Simulation summary

1. AcCN2F [P21/m], substitutional boron impurity at the carbon site (B_{C}), 1 in 6: PBEsol total spin moment per cell 0.999 μB, largest local magnetic moment (spin contribution) 0.177 μB
2. W2O3I2Br2 [P1]: HSE06 (remark: doubtful: it includes the strain energy of another functional's geometry) energy relative to the composition-weighted average of W2O3I4 and W2O3Br4 in their C2/m forms -3.045 meV/atom
3. Ag2CuAl4 [Imm2], neutral Ag vacancy (next to 2 Ag, 9 Al and 1 Cu), 35-atom cell, from the pure elements: PBEsol energy of formation 0.69 eV
4. SnGe2Si3N8 [Imm2], P substituting for N (next to 2 Ge and 2 Si), 1 in 16: MACE-MPA-0 (machine-learned potential) ΔE_sub 3.58 eV
5. Sc6Sn2Si [P31m], Ti substituting for Sc (12-fold site), 1 in 18: r2SCAN (remark: doubtful) ΔE_sub -0.68 eV
6. hexagonal BaFeO3: vdW-DF-C09 density of states within about 0.4 eV of the Fermi energy 0.245 states/eV per atom, spin polarization around the Fermi energy -67.12 %, largest local magnetic moment (spin contribution) 3.508 μB
7. (1 0 0) MgZrN2 surface [Pnma], 9.6 Å film: HISS ionization potential (IP) 5.10 eV
8. SnTeS4 [Pmn21], sheet, 3 layers: TASK electron affinity (EA) 4.81 eV
9. Mn2Co21B6 [Fm-3m], substitutional gallium impurity at the boron site (Ga_{B}), 1 in 6: r2SCAN a-axis lattice constant 10.58 angstrom, average bond length at the dopant site (8 nearest neighbors) 2.286 angstrom, volumetric strain based on volume per atom 5.018 %
10. Zr3Pd4 [R-3]: PBEsol density of states within about 0.4 eV of the Fermi energy 0.799 states/eV per atom
11. RuMn3S6 [R-3], substitutional nickel impurity at the manganese site (Ni_{Mn}) (site 1 of 2), 1 in 9: PET-OMat-S (machine-learned potential) (remark: not the ground state) ΔE_sub 0.82 eV
12. Ga3AlSiO8 [Cm], substitutional chlorine impurity at the oxygen site (Cl_{O}) (site 2 of 8), 1 in 16: AM05 (remark: doubtful: it includes the strain energy of another functional's geometry) ΔE_sub 5.27 eV
13. (1 0 0) strontium trisulfide surface [Aea2], 16.9 Å film: HISS calculated minimum direct band gap 2.663 eV
14. CuGaSiO4 [I212121], neutral interstitial fluorine (F_{i}), 28-atom cell: PBEsol+DMFT largest long-lived d-shell local moment in the paramagnetic state 0.000 μB, maximum instantaneous local moment of a d shell 0.153 μB
15. 2H-molybdenum(IV) sulfide, substitutional palladium impurity at the molybdenum site (Pd_{Mo}), 1 in 18: PET-OMat-S+D3(BJ) (machine-learned potential) ΔE_sub 4.38 eV
16. FePb2C6N6 [P-3], sheet, 2 layers: HISS calculated minimum direct band gap 5.059 eV
17. (1 1 1) Sc6Ga2N surface [Fm-3m], 10.0 Å film: HSE06 (remark: doubtful: it includes the strain energy of another functional's geometry) E_surf 1.28 J/m^2
18. Ti4Ir3 [P-1]: r2SCAN a-axis lattice constant 5.369 angstrom, cell parameter along the b axis 6.812 angstrom, length of lattice vector c 6.872 angstrom
19. wolframite-type magnesium tungsten oxide [P2/c], substitutional strontium impurity at the tungsten site (Sr_{W}), 1 in 8: r2SCAN calculated energy of the lowest unoccupied state relative to the highest occupied state 1.246 eV
20. Ti2Ru3Ga [P-3m1], neutral antisite titanium on the gallium sublattice (Ti_{Ga}), 36-atom cell, from the pure elements: r2SCAN+SOC (remark: doubtful: it includes the strain energy of another functional's geometry) energy of formation -0.64 eV
21. MgNi2Al [Fm-3m], neutral interstitial carbon (C_{i}), 32-atom cell, from the pure elements: PBEsol energy of formation 2.20 eV
22. dimagnesium silicate [Cmc21], substitutional selenium impurity at the magnesium site (Se_{Mg}) (6-fold site), 1 in 20: HSE06 ΔE_sub 8.50 eV
23. BaAuGe [P213]: LDA density of states within about 0.4 eV of the Fermi energy 0.496 states/eV per atom
24. FePt3Ni12 [Fmmm], substitutional cobalt impurity at the nickel site (Co_{Ni}) (next to 8 Ni and 4 Pt), 1 in 24: PBEsol density of states within about 0.4 eV of the Fermi energy 1.316 states/eV per atom, spin polarization around the Fermi energy -51.03 %, total spin moment per cell 24.54 μB, largest local magnetic moment (spin contribution) 2.945 μB